DFT results

formula & system & functional & formation energy [eV/atom] \\
\hline
hexagonal close-packed Lu & spin polarisation off & DFT-r2SCAN & 0.03 \\